| crystal | space group | method | remark | formation energy referenced to the Pmm2 phases of Ba2MgInGe2 and Ba2MgInSi2 [meV/atom] |
|---|---|---|---|---|
| Ba4GeIn2Mg2Si3 | Fmm2, #42 | revPBE+D3(BJ) | doubtful: it includes the strain energy of another functional's geometry | 1.104 |